Computed values

DFT-PBE gives BiVO$_4$ (bismuth vanadate) [P$\bar{4}$m2] (on the lattice of BiSbO4) a density of states N(E) averaged over approximately E$_F$ ± 0.2 eV of 0.526 states/eV per atom, a spin polarization ratio near the Fermi energy of 50.44 % and a highest spin moment of any atom of 0.639 μ_B.
PW91 gives the silver tin tungsten sulfide Ag$_2$SnWS$_6$ [R3] (remark: doubtful) a density of states N(E) averaged over approximately E$_F$ ± 0.2 eV of 0.274 states/eV per atom.